DFT results

We ran PBEsol on Ba2SbO4 (space group I4/mmm) and found that its density ρ is 6.44 g/cc, its decomposition energy ΔE_d (compound minus competing phases) is 67 meV atom⁻¹ and its total DOS at the Fermi energy is 0.10 per eV per atom.
When Ta2W3Ge2Si8 (space group C2) is calculated with r2SCAN+rVV10, the density ρ is 10.12 g/cc, the decomposition energy ΔE_d (compound minus competing phases) is 125 meV atom⁻¹, the cohesion energy is 6.14 eV per atom and the total DOS at the Fermi energy is 0.26 per eV per atom.